DFT results

PBE gives Li2TaNbO6 (space group R3) (+2.25% biaxial strain in the (0001) plane) (remark: doubtful) a directionally averaged hole effective mass (harmonic mean) of 2.056 m0.
LDA predicts that ZrSiN2O (space group Cm, no. 8) has a directionally averaged hole effective mass (harmonic mean) of 1.360 m0.